DFT results

At the r2SCAN on HSE06 geometries level, the point defect Co_Si in sinoite (Si₂N₂O) (charge 0, spin 5/2, about C1 symmetry, nucleus: Co with 1 O at 1.78 Å and 3 N at 1.81 to 1.84 Å, part of the defect and with the most spin) (remark: transition-metal guests' couplings missed their lab check; the orbital term is left out, and may be large; in a test radical the isotropic part was over 25% off the all-electron value) shows a ⁵⁹Co isotropic hyperfine parameter a of -108 MHz and a ⁵⁹Co dipolar hyperfine term A_dip (A∥ = A_iso + 2A_dip) of -3.75 MHz.
At the DD-PBE0 on HSE06 geometries level, the point defect Co_Ti in anatase TiO₂ (charge -1, spin 2, about Cs symmetry, nucleus: Co with 6 O at 1.88 to 2.09 Å, part of the defect and with the most spin) (remark: transition-metal guests' couplings missed their lab check; the orbital term is left out, and may be large) shows a ⁵⁹Co isotropic hyperfine parameter a of -153 MHz and a ⁵⁹Co dipolar hyperfine term A_dip (A∥ = A_iso + 2A_dip) of 45.9 MHz.
According to PBEsol on HSE06 geometries, the point defect Co_Zr in baddeleyite (ZrO₂) (charge -1, spin 2, about C1 symmetry, nucleus: Co with 5 O at 1.89 to 2.30 Å, part of the defect and with the most spin) (remark: transition-metal guests' couplings missed their lab check; the orbital term is left out, and may be large) has a ⁵⁹Co isotropic hyperfine parameter a of -120 MHz and a ⁵⁹Co dipolar hyperfine term A_dip (A∥ = A_iso + 2A_dip) of 39.2 MHz.